Simulation summary

formula  space group  case  method  remark  result
SrCaPI  Pmm2  -  r²SCAN+D3(BJ)-ATM  -  computed band gap 1.12 eV
orthorhombic Ti$_4$TaN$_5$  Immm  -  SevenNet-0 (machine-learned potential)  -  lowest optical phonon at the zone centre (negative if imaginary) 92.29 cm⁻¹
Ni3O4  Fd-3m  -  PET-OMAD-S (machine-learned potential)  -  shear modulus (Hill average) 24.72 GPa; Young's modulus (Hill average) 71.48 GPa; elastic constant C11 239.2 GPa; elastic constant C12 211.8 GPa; elastic constant C44 36.68 GPa
RhPtGa2  P4/mmm  -  PBEsol  -  lowest optical phonon at the zone centre (negative if imaginary) 73.76 cm⁻¹
rhombohedral Sc$_2$CaSnO$_6$  R3  -  PBE  -  formation energy -2.86 eV per atom
TaMoS$_4$  -  2D slab  PET-OMAD-S (machine-learned potential)  -  formation energy -1.05 eV per atom
tetragonal CuAl$_3$  P4/mmm  -  r2SCAN  -  volume 14.6 Å³ per atom
tetragonal Li$_5$Cl$_4$Br  I4/mmm  P = 12 GPa  r²SCAN+rVV10  -  volume 13.9 Å³ per atom
MoSSe  Cm  +1.5% biaxial strain in the (100) plane, other dimensions held  GFN1-xTB (tight binding)  doubtful: it relaxed to a cell whose proportions differ from the given one's by over 8%  electron effective mass 0.83 electron masses
trigonal Cs$_3$Sb$_2$I$_9$  P-3m1  +1.6% (0001) biaxial strain  PBE  -  energy relative to the unstrained cell 1.014 meV/atom; mean in-plane stress, positive in tension 0.204 GPa
PtNi3Ge2Si2  Pm  +3.6% biaxial strain in the (100) plane  PBEsol  -  longest distance from Ge to its first shell of neighbours 2.843 Å; strain normal to the (100) plane -3.679 %
CaAgAs  P63/mmc  -  r2SCAN  -  lowest optical phonon at the zone centre (negative if imaginary) -27.06 cm⁻¹